When interstitial He in NiPdSi2 (space group P21/m) is calculated with r²SCAN, the binding energy of a single interstitial He atom is -3.17 eV, the ΔV_rel(He_i) is 6.9 Å³ and the change in total magnetic moment of the cell on adding one He atom is 0.00 μB.